GGA-PBEsol predicts that ScZr4Ru5 (space group P4/mmm, #123) has a lowest optical phonon at the zone centre (negative if imaginary) of 53.55 cm⁻¹. MACE-MPA-0 (machine-learned potential) predicts that HfZr2Cu (space group P4/mmm, #123) has a lowest optical phonon at the zone centre (negative if imaginary) of 88.37 cm⁻¹. GGA-PBEsol gives ScPd7As2 (space group I4/mmm) a lowest optical phonon at the zone centre (negative if imaginary) of 73.98 cm⁻¹. MACE-MPA-0 (machine-learned potential) gives NbRu6Al5 (space group Immm) a lowest optical phonon at the zone centre (negative if imaginary) of 116.1 cm⁻¹. EAM (force field) gives ZrAgAl (space group P63/mmc, #194) (remark: doubtful: it relaxed to a cell whose proportions differ from the given one's by over 8%) a lowest optical phonon at the zone centre (negative if imaginary) of 25.81 cm⁻¹. PET-MAD-S 1.6 (machine-learned potential) predicts that FrYO2 (space group P63/mmc, #194) has a lowest optical phonon at the zone centre (negative if imaginary) of 25.09 cm⁻¹. GGA-PBEsol gives Zr3Co2Ga4 (space group C2/m, #12) a lowest optical phonon at the zone centre (negative if imaginary) of 91.70 cm⁻¹. GGA-PBEsol gives InGa3Al2N6 (space group P31m, #157) a lowest optical phonon at the zone centre (negative if imaginary) of 131.8 cm⁻¹.